## HfO2 (Pca21), F on O's site next to F on O's site, charge -1, spin 1/2, on the O site with 3 Hf at a mean 2.10 Å and the O site with 4 Hf at a mean 2.18 Å, about C1 symmetry, nucleus: Hf with 6 O at 2.13 to 2.23 Å and 1 F at 2.30 Å, 3.31 Å from the atom with the most spin
r²SCAN on HSE06 geometries results
remark: hardly checked against measurements for such a metal; this charge is never the stable one; the electron may be partly the host's own; the orbital term is left out, and may be large; the isotropic part lacks core polarization
¹⁷⁷Hf isotropic hyperfine parameter a_iso: -35.1 MHz
¹⁷⁷Hf anisotropic hyperfine parameter b (A∥ = a + 2b): 2.09 MHz